formula, space group, case, method, remark, result
dissociative electron capture by Al(SiH3) to form Al + SiH3⁻ in the gas phase, -, -, PBE0-D3(BJ)//ωB97X-D3(BJ), not checked against measurements, thermochemical threshold energy at 0 K 1.04 eV
gaseous MoO2Cl⁺, -, "singlet, cation of: chlorodioxomolybdenum", ωB97X-D3(BJ), -, Mo-O distance (center to ligand) 1.634 Å; Mo-Cl distance 2.184 Å; smallest Cl-Mo-O angle 109 degrees; largest Cl-Mo-O angle 110 degrees; O-Mo-O angle 105 degrees
m-phase HfO2 (P21/c) with a tin content of 25% of all cations, -, "stress-free, one quasi-random Hf24Sn8O64 cell", HSE, not checked against measurements, shortest edge of the pseudocubic cell 5.089 Å; middle edge of the pseudocubic cell 5.134 Å; longest edge of the pseudocubic cell 5.392 Å
atomic O adsorbate/Cu(111) system, -, -, rev-vdW-DF2, this method missed its lab check, formation energy (against H2O(g) and H2(g)) 0.68 eV
amorphous W36Si24N40, -, melt-quenched, GGA-PBEsol, a learned potential made the glass, shortest distance from Si to the nearest Si 2.30 Å; shortest distance from Si to the nearest W 2.35 Å; shortest distance from Si to the nearest N 1.68 Å; shortest distance from W to the nearest W 2.50 Å; shortest distance from W to the nearest N 1.81 Å; shortest distance from N to the nearest N 2.39 Å
TiN(001)–amorphous ZrO2–TiN(001) junction with O added at an areal density of 5.2 nm⁻², -, N atom (bonded to 5 Ti at 2.07 to 2.25 Å; in the electrode's outer plane) in a stack, LAK ΔSCF on r2SCAN geometries, atoms' shifts narrowly missed their lab check; one small model of the interface, "core-level N 1s binding energy (from the Fermi level, calibrated to one measured line) 396.31 eV; core-level N 1s binding-energy shift (relative to the mean line inside the electrode) -0.91 eV"
free-standing (0001) film of 6 cation layers cut from layered hexagonal (P63/mmc) AlN, -, "indexed on a 3.3 × 3.3 × 4.1 Å cell, bare", r2SCAN+rVV10, not checked against measurements; the k-mesh can miss a band edge, "electron affinity (from the bulk band edge, mean of both faces) 0.97 eV"
quartz (silica), No. 154, "Pt incorporated on the Si sublattice, net spin 1 μB at charge -1 and 0 μB at charge -2, in a metastable form at charge -2", DD-r2SCAN, such values missed their lab check, "relaxation energy (charge -1, from the geometry of charge -2) 1.10 eV; Huang Rhys factor (charge -1, from the geometry of charge -2) 31; effective phonon energy (charge -1, along the -1/-2 configuration coordinate) 27 meV; relaxation energy (charge -2, from the geometry of charge -1) 1.16 eV; Huang Rhys factor (charge -2, from the geometry of charge -1) 31; effective phonon energy (charge -2, along the -1/-2 configuration coordinate) 30 meV"
gaseous Ti(iPr)Cl3⁻, -, "doublet, anion of: trichloro(isopropyl)titanium", ωB97X-D3(BJ), -, lowest Hirshfeld spin population on one Cl atom 0.02; highest Hirshfeld spin population on one Cl atom 0.03
zinc-blende SiGe, No. 216, "complex of C incorporated on the Si sublattice and a Si monovacancy, an ordered alloy, charge -1, spin 1/2, about Cs symmetry, nucleus: Ge with 1 C at 2.09 Å and 2 Si at 2.50 to 2.51 Å, 3.53 Å from the atom with the most spin", HSE, the ground state is unsure; may be spin-contaminated, net spin on the atom (in its Voronoi cell) -0.235 electrons; net s spin on the atom (in its PAW sphere) -0.042 electrons; net p spin on the atom (in its PAW sphere) -0.106 electrons; net d spin on the atom (in its PAW sphere) 0.002 electrons
clean (110) facet of W, -, "reaction pyrrole → NC4H4* + H* (by N-H scission), 1.13 nm² cell", rev-vdW-DF2//r2SCAN+rVV10, not checked against measurements, reaction energy (from the separated reactants to the adsorbed products) -2.56 eV
silicon nitride, No. 176, "β-Si3N4-type structure, in hydrostatic tension", RPBE, -, hydrostatic tensile stress (at 0.8% mean linear strain) 5.16 GPa; hydrostatic tensile stress (at 2% mean linear strain) 12.0 GPa; hydrostatic tensile stress (at 4% mean linear strain) 21.1 GPa; hydrostatic tensile stress (at 6% mean linear strain) 27.8 GPa; hydrostatic tensile stress (at 8% mean linear strain) 32.6 GPa; hydrostatic tensile stress (at 10% mean linear strain) 35.8 GPa
gaseous Si2H3⁺, -, cation of: disilenyl radical, ωB97M-V//ωB97X-D3(BJ), -, ground-state spin multiplicity 1
gas-phase bond fission of GeFI3 yielding GeI3 + F, -, -, CCSD(T)//ωB97X-D3(BJ), not checked against measurements, bond dissociation energy at 0 K 4.86 eV
"HCOOH adsorbed on Si(100)-(2×1), with one OH and one H on each dimer, and every OH on the same side of the row", -, "coverage 0.85 per nm², intact", rev-vdW-DF2//r2SCAN+rVV10, "not checked against measurements; at best metastable, as a reacted form is lower in r2SCAN+rVV10", adsorption energy (negative if bound) -0.68 eV
amorphous In-Ga-Zn oxide (In:Ga:Zn = 2:1:2), -, "28 Zn atoms, defect-free, quenched sample 2", r2SCAN with semicore states, such values missed their lab check; a learned potential made the glass, mean size of the quadrupole coupling C_Q of ⁶⁷Zn (over all) 22.2 MHz; mean size of the quadrupole coupling C_Q of ⁶⁷Zn (over the 22 bonded to 4 O) 23.7 MHz; mean size of the quadrupole coupling C_Q of ⁶⁷Zn (over the 6 bonded to 5 O) 16.6 MHz
[Cd(H2O)7]²⁺ + C3H4N2 = [Cd(C3H4N2)(H2O)5]²⁺ + 2 H2O (aqueous), -, "ligand, in any protonation state: imidazole", ωB97M-V/SMD//B3LYP-D4 with 12 explicit outer waters, this method missed its lab check; the method's mean absolute error on like measurements is 1.8 log units, log10 of the binding constant at 25 °C 4.4; standard Gibbs energy of reaction at 25 °C -25.0 kJ/mol
otherwise H-covered Ge(110), -, "reaction Cl* + H* → HCl(g) (recombinative desorption) at two bonded surface atoms (Ge-Cl and Sn-H), 1.36 nm² cell", transition-state theory on r2SCAN+rVV10, this method missed its lab check on barriers, log10 of the rate constant of crossing the barrier in s⁻¹ (300 °C) -1.6; log10 of the rate constant of crossing the barrier in s⁻¹ (400 °C) 0.6; log10 of the rate constant of crossing the barrier in s⁻¹ (500 °C) 2.3
unsupported 8-cation-layer ZrO2 (112) slab cleaved from the tetragonal P42/nmc phase, -, "indexed on a 3.6 × 3.6 × 5.2 Å cell, with 2 H2O taken up on each face per 37 Å² cell", r2SCAN+rVV10, not checked against measurements; it may have no barrier to the lower form; only metastable, "mean cation Bader charge in cation layer 1 (counted from the surface, mean of both faces) 2.69 e; mean cation Bader charge in cation layer 2 (counted from the surface, mean of both faces) 2.68 e; mean cation Bader charge in cation layer 3 (counted from the surface, mean of both faces) 2.69 e; mean cation Bader charge in cation layer 4 (counted from the surface, mean of both faces) 2.68 e"
the reaction SiClN(CH3)2* → SiN(CH3)2* + Cl* on Ni-terminated δ-Ni2Si(100) (axes b < a < c), -, -, RPBE//rev-vdW-DF2, not checked against measurements, reaction energy (each species adsorbed separately) -0.03 eV
B-tantalum pentoxide, -, "Br incorporated on the O sublattice, on the 4e site with 2 Ta neighbours at a mean 1.91 Å", G0W0@r2SCAN + r2SCAN relaxation energies, the host's gap is unsure; not converged with the cell's size; not checked against measurements, transition level above valence band (+3/+1) 0.76 eV
amorphous Ga-Zn-O with Ga:Zn = 1:1, -, "H atom (neighbours Zn at 1.68 Å (which has 5 O); nearest O at 2.38 and 2.49 Å) with the most spin in its sphere at interstitial H (charge 0; as H on metal; nearest metals Zn at 1.7 Å, Zn at 2.4 Å, Ga at 2.6 Å, Zn at 2.9 Å and Ga at 3.0 Å)", HSE06 on r2SCAN geometries, a learned potential made the glass; this form is never the stable one in HSE06, net s spin on the atom (in its PAW sphere) 0.264 electrons
Σ5 (210)[001] symmetric tilt grain boundary in L1_2-type Al3Sc doped with interstitial carbon, -, 0.89 solute atoms per nm², r2SCAN + Landauer transport, this method missed its lab check on pure metals' clean boundaries, specific resistance added to the clean boundary's 0.27 fΩ m²; specific resistance 1.81 fΩ m²; mean electron reflection probability 51.0 %; Landauer conductance per area 0.2824 ×10¹⁵ S/m²
CH3CH(CH3)NCCH2 adsorbed on the Ni/Si-terminated NiSi(111) surface, -, -, r2SCAN+rVV10//rev-vdW-DF2, the same calculation in rev-vdW-DF2 missed its lab check on binding energies, harmonic free energy of adsorption at 10 Pa (200 °C) -1.45 eV; harmonic free energy of adsorption at 10 Pa (300 °C) -1.14 eV; harmonic free energy of adsorption at 10 Pa (400 °C) -0.83 eV
BHCl2···AlH2Cl product complex formed by gas-phase ligand exchange between BCl3 and AlH3, -, singlet, ωB97X-D3(BJ), -, B-Cl distance (bond that the reaction breaks) 3.86 Å; B-Cl Mayer bond order (bond that the reaction breaks) 0.00; Al-H distance (bond that the reaction breaks) 3.28 Å; Al-H Mayer bond order (bond that the reaction breaks) 0.00; B-H distance (bond that the reaction forms) 1.19 Å; B-H Mayer bond order (bond that the reaction forms) 0.99
polar o-HfO2 with 18.8% of the cations replaced by Sc and 4.69% of the O sites left vacant as compensation, -, "stress-free, one quasi-random Hf26Sc6O61 cell", GGA-PBEsol, the polar phase is strongly distorted; a more distorted form of the stress-free polar phase is lower, mean static permittivity (at fixed strain) 26.9; static permittivity along the long axis a (at fixed strain) 21.3; static permittivity along b (at fixed strain) 25.1; static permittivity along the polar axis c (at fixed strain) 34.3
polar o-HfO2 with 3.12% of the cations replaced by Ca and 1.56% of the O sites left vacant as compensation, -, "(111) film at +1% biaxial strain, one quasi-random Hf31CaO63 cell, uniform polarization reversal with the polar and spacer layers swapping roles", GGA-PBEsol, not checked against measurements; another path to the same state is lower, switching barrier 78.1 meV per formula unit
interstitial molecular O2 in amorphous indium zinc oxide (In:Zn = 5:1), -, "at a site beside a void where it rests at charge 0 as a triplet O2 molecule, with O bonded to In at 2.37 Å, In at 2.44 Å, and O bonded to no metal, Fermi level at the conduction band minimum, against O2 gas", HSE06 (relaxed in HSE06), "a learned potential made the glass; not checked against measurements, and a related check on crystals missed; without dispersion; one site in one model", formation energy (charge 0) 1.11 eV; formation energy (charge -2) 1.03 eV
an O vacancy near the interface of amorphous ZrO2 on amorphous Al2O3, -, "0.3 Å into the amorphous Al2O3 from interface 2, at a site bonded to 1 Al + 2 Zr", HISS, one site in one model; one charge is only metastable; the defect moves or rebonds away from this site; not converged with the cell's size; a lower structure may be missing; the same calculation in HSE06 missed its lab check, transition level above valence band of amorphous ZrO2 (+2/+1) 6.44 eV
reaction N2* → 2 N* on Si/Ti-terminated C54-TiSi2(131) (axes a < b < c), -, -, r2SCAN+rVV10//rev-vdW-DF2, not checked against measurements, reaction energy (each species adsorbed separately) -2.70 eV
the reaction Ru(CH3NC(CH3)NCH2)* → Ru* + CH3NC(CH3)NCH2* on Ru(10-11), -, -, r2SCAN+rVV10//rev-vdW-DF2, this method puts whole depositions too far uphill, reaction energy (each species adsorbed separately) -0.35 eV
gas-phase dissociative ionization e⁻ + Si(iBu)Cl2 → SiCl2⁺ + iBu + 2 e⁻, -, -, r2SCAN-D4//ωB97X-D3(BJ), not checked against measurements, thermochemical threshold energy at 0 K 11.35 eV